unsupported (-111) nanosheet comprising 6 cationic layers of m-HfO2 (P21/c), bare, doped with 1 La for Hf and 1 F for O per 44 Å² cell, dopants in the second cation layer / r²SCAN on r²SCAN+rVV10 geometries (remark: not checked against measurements) / solution energy (taking up hexagonal La2O3 and HF and giving off monoclinic HfO2 and H2O) 0.185 eV per La / vacuum-level step change ΔΔE_vac (doped minus undoped, dopant side minus opposite side) 0.48 eV